DFT results

Formula; Theory; Shortest distance across [Å]; Interface dipole [eV]
WTe2(001)/ilmenite-type CaSnO3(01-12) stack; r²SCAN+rVV10; 3.09; 0.0219